Crystal, Symmetry, Case, Method, Remark, Harmonic wavenumber [cm-1]
alpha-Al₂O₃, R3̄c, "complex of an oxygen self-interstitial and a hafnium substitutional on aluminum (Oᵢ–Hf_Al), charge +2, C1 symmetry, local vibrational mode: the only one, mainly a stretch of O-O", PBEsol at r2SCAN's lattice, "its lab check passed, but had no case like this", 1019